DFT results

1. ScAgGeSe$_{3}$ in R3m: r2SCAN total magnetic moment per atom 0.00 Bohr magnetons per atom
2. SnBiSb in P4/nmm: r²SCAN+rVV10 total magnetic moment per atom 0.00 Bohr magnetons per atom
3. Bi2Sb2TeSe5S2 in Cm: r²SCAN+rVV10 total magnetic moment per atom 0.00 Bohr magnetons per atom
4. NiBe3Al2 in P63/mmc: r2SCAN total magnetic moment per atom 0.00 Bohr magnetons per atom